Simulation summary

WN [Pm-3m], interstitial fluorine (F<sub>i</sub>) diffusion, resting configuration: F substitutes for N and expels it, in F<sub>2</sub> gas at 1 bar, ideal dilute solution without compound formation by RPBE + harmonic transition-state theory on rescaled r2SCAN geometries and vibrations (remark: not checked against measurements; the lowest interstitial has a host atom off its site, which may take a high barrier to reach; in the undisturbed crystal it would dissolve less, bind to vacancies much more strongly and perhaps move faster; a lower path may have been missed; reaching this path from the most stable site may cost more; beyond the dilute limit, so only a formal value) => log10 of the permeability in atoms/(m s) (100 °C) -35.0, log10 of the permeability in atoms/(m s) (400 °C) -11.3